DFT results

IrKTeSe (space group C2/m)
functional: PBEsol0
calculated bandgap energy: 2.10 eV

Zn2Au2Pd5(001) surface (space group C2/m), 11.3 Å thick
functional: HSE06
near-Fermi-level density of states (DOS, window half-width ≈ 0.2 eV): 0.307 states/eV per atom

AlPtCoTi (space group I-4m2)
functional: MACE-MPA-0 (machine-learned potential)
V/N: 13.9 Å³ per atom

GaPdMg (space group P-62m)
functional: PET-OMAD-S (machine-learned potential)
V/N: 16.0 Å³ per atom

SrHfPt (space group P4/nmm)
functional: rev-vdW-DF2
calculated bandgap energy: 0.00 eV

Ni5Nb3Sb5 (space group C2), Mn-for-Nb substitution (Mn_Nb) (site 1 of 2), 1/6 substitution
functional: PBEsol
remark: doubtful: it relaxed to a cell whose proportions differ from the given one's by over 8%
ΔE_sub: 1.66 eV

Ni3Cu7 (space group C2/m), (010) surface, 3.5 Å film
functional: HSE06
calculated bandgap energy: 0.00 eV

hexagonal La2O3(10-11) surface (space group P-3m1), 5.9 Å thick
functional: r²SCAN+D3(BJ)-ATM+SOC
ionization potential: 3.15 eV

Zn2Hg2CdTe5 (space group I-4m2)
functional: LDA
remark: doubtful: the gap is so narrow that the bands may be crossed or inverted
calculated minimum direct energy gap: 0.101 eV

MgCaSrAsSb(110) surface (space group Cmc2_1), 8.7 Å thick
functional: LDA
ionization potential: 2.87 eV

V4GaIn3O16 (space group C2)
functional: PBEsol+DMFT
calculated bandgap energy: 2.51 eV

La3PAs2(010) surface (space group Immm), 12.1 Å thick
functional: WC
remark: doubtful: it includes the strain energy of another functional's geometry
surface formation energy: 0.71 J/m2

AlCdCuTe3 (space group Cm), Pb-for-Cu substitution (Pb_Cu), 1/6 substitution
functional: HSE06
calculated largest spacing between adjacent energy levels near the Fermi level: 1.156 eV
calculated energy gap between occupied and unoccupied states: 0.000 eV

Ru2WTa3(101) surface (space group P4/mmm), 9.0 Å thick
functional: r²SCAN+SOC
near-Fermi-level density of states (DOS, window half-width ≈ 0.2 eV): 0.754 states/eV per atom

Bi4Sb2Se9 (space group C2/m)
functional: rev-vdW-DF2
remark: doubtful: the gap is so narrow that the bands may be inverted
directionally averaged hole effective mass (harmonic mean): 0.217 m_e

Sn5Au2Sr5 (space group C2/m), neutral antisite Sr on the Sn sublattice (Sr_Sn) (8-fold site), 36 atoms per supercell, pure elements as reference
functional: r²SCAN+SOC
remark: doubtful: a label or description may not fit the structure that was computed
defect formation energy: 1.10 eV